Computed values

orthorhombic Mo-W-Pd-Pt compound Mo2W2PdPt7 (Pmm2), biaxially strained by +1.5% in the (001) plane by r2SCAN → distance from Pt to its farthest first-shell neighbor 2.843 Å, strain along the (001) plane normal -0.974 %